According to r2SCAN, grain boundary diffusion of Zr along the Σ5 (310)[001] symmetric tilt grain boundary in fcc Cu (remark: this method missed its lab check) has a migration barrier of the pair of substitutional Zr and a vacancy on Cu sites (along [001]) of 1.73 eV, a migration barrier of the pair of substitutional Zr and a vacancy on Cu sites (along [1-30]) of 2.09 eV and a migration barrier of the Zr interstitial or interstitialcy (along [1-30]) of 2.04 eV.